Computed values

When La6IrPt3 [P21/c] is calculated with r2SCAN, the plasma frequency is 1.68 eV, the rms Fermi velocity is 1.97 ×10⁵ m/s, the resistivity times mean free path is 38.1 ×10⁻¹⁶ Ω m², the lowest plasma frequency is 1.62 eV, the highest plasma frequency is 1.73 eV and the resistivity times mean free path along best axis is 37.1 ×10⁻¹⁶ Ω m².
We ran r2SCAN shifted to the HSE06 gap on Ba5SrO6 [C2/m] and found that its onset of direct absorption at 1 per μm is 3.67 eV, its theoretical onset above band gap is 0.19 eV, its onset of direct absorption at 10 per μm is 4.91 eV, its direct absorption at 589 nm is 0.00 per μm and its efficiency of an ideal solar cell 0.5 μm thick by direct absorption is 0.6 %.
We ran r2SCAN on La11Pd4Ag9 [Cmmm] and found that its electrons per atom (filled shells, La 5d) is 2.2, its band centre from the Fermi level (filled shells, La 5d) is -1.86 eV, its electrons per atom (filled shells, La 4f) is 0.2, its band centre from the Fermi level (filled shells, La 4f) is -1.87 eV, its electrons per atom (filled shells, Pd 4d) is 9.2 and its band centre from the Fermi level (filled shells, Pd 4d) is -3.48 eV.
When Ba3Mg3Al8 [Immm] is calculated with r2SCAN, the elastic constant (C11) is 94.9 GPa, the elastic constant (C12) is 33.1 GPa, the elastic constant (C13) is 20.2 GPa, the elastic constant (C22) is 72.2 GPa, the elastic constant (C23) is 20.8 GPa and the elastic constant (C33) is 81.5 GPa.
We ran r2SCAN on MgGa12 [Im-3] and found that its nearest neighbours (Ga–Ga) is 2.76 Å and its nearest neighbours (Mg–Ga) is 2.87 Å.
We ran r2SCAN on CaAlSiH [P3m1] and found that its bulk over shear modulus is 1.37, its longitudinal sound speed is 7.09 km/s, its transverse sound speed is 4.32 km/s, its mean sound speed is 4.77 km/s, its Debye temperature is 547 K and its minimum lattice thermal conductivity is 1.3 W/(m K).
When RbLi3(NO3)4 [R32] is calculated with r2SCAN, the formation energy is -0.99 eV per atom.
When Zn4Al5 [I4/mmm] is calculated with r2SCAN, the mean Bader basin volume (Zn) is 16.2 Å³ and the mean Bader basin volume (Al) is 14.7 Å³.
When Y2Ru3Si [P63/mmc] is calculated with r2SCAN, the mean Bader basin volume (Y) is 14.4 Å³, the mean Bader basin volume (Ru) is 19.9 Å³ and the mean Bader basin volume (Si) is 16.1 Å³.
We ran r2SCAN on TiV8Mo3 [P3m1] and found that its nearest neighbours (V–V) is 2.44 Å, its nearest neighbours (V–Mo) is 2.84 Å and its nearest neighbours (Ti–V) is 2.88 Å.
We ran HSE06 on Ca2PdRuO6 [C2/m] and found that its theoretical band gap is 0.00 eV.
When Bi6WO12 [R-3] is calculated with r2SCAN, the elastic constant (C11) is 101 GPa, the elastic constant (C12) is 43.4 GPa, the elastic constant (C13) is 35.5 GPa, the elastic constant (C33) is 191 GPa, the elastic constant (C44) is 26.4 GPa and the elastic constant (C14) is 14.6 GPa.
When MnIn3Cl5 [I4/mcm] is calculated with r2SCAN+U+rVV10, the volume is 27.1 Å³ per atom.
We ran r2SCAN on Ti6MnSn2 [P-62m] and found that its states at Fermi level with spin-orbit coupling is 0.64 per eV per atom.
We ran r2SCAN on Er10Ru10C19 [Cm] and found that its resistivity times mean free path along worst axis is 218 ×10⁻¹⁶ Ω m².
When Y2Ru4IrB4 [Fmmm] is calculated with r2SCAN, the interband ε2 (0.5 eV) is 78, the interband ε2 (0.75 eV) is 50, the interband ε2 (1 eV) is 31, the interband ε2 (1.25 eV) is 24, the interband ε2 (1.5 eV) is 18 and the interband ε2 (2 eV) is 12.
When CuFeI2Cl2 [C2] is calculated with r2SCAN+U+rVV10, the distance to the next valence band of its spin is 0.01 eV.
We ran r2SCAN on La2Pt3CuP4 [P-4m2] and found that its unscreened plasma energy of free electrons is 3.39 eV, its least unscreened plasma energy over polarisations is 2.25 eV, its lowest plasmon is 16.77 eV, its sunlight absorbed by an opaque piece is 50 %, its daylight through a 10 nm film is 34 % and its width of hyperbolic range is 0.00 eV.
When Rb2NaInSb2 [Ibam] is calculated with r2SCAN+rVV10 shifted to the HSE06 gap, the refractive index at 589 nm (along a) is 3.64, the refractive index at 589 nm (along b) is 3.33 and the refractive index at 589 nm (along c) is 3.58.
We ran r2SCAN on Sc2Pt9Ag [P4/mmm] and found that its wavelength (dip in reflectance) is 660 nm and its reflectance (dip in reflectance) is 52 %.
When Zr5NbN6 [C2/m] is calculated with r2SCAN, the states at the Fermi level is 0.33 per eV per atom.
When Li8Mn2Fe2O11 [P1] is calculated with HSE06, the theoretical least direct gap is 2.59 eV.
When ZrNbCu2Sn4 [P4mm] is calculated with r2SCAN, the reflectance (450 nm) is 53 %, the reflectance (550 nm) is 57 %, the reflectance (633 nm) is 56 % and the reflectance (650 nm) is 56 %.
We ran r2SCAN on Sr3Mg4Ge4 [Immm] and found that its mean Bader basin volume (Sr) is 20.2 Å³, its mean Bader basin volume (Mg) is 8.0 Å³ and its mean Bader basin volume (Ge) is 43.5 Å³.